When the C interstitial near the SiO$_{2}$/4H-SiC(11$\bar{2}$0) interface (1.3 Å into the amorphous SiO2 from interface 2, bonded to 1 C + 1 H + 1 O + 1 Si at charge +2, bonded to 1 O + 2 Si at charge -2) is calculated with r2SCAN meta-GGA (remark: one site in one model; shallow levels aren't counted; the defect moves or rebonds away from this site), the lowest-formation-energy charge state with the Fermi level at the valence band edge of 4H-SiC is 2 e and the q at E$_{F}$ = E$_{CBM}$ (4H-SiC) is 0.00 e.